DFT results

r²SCAN gives a neutral Se vacancy (site 4 of 6) in BaB2SiSe6 [P1] (30-atom cell, from the pure elements) a formation energy of 2.40 eV.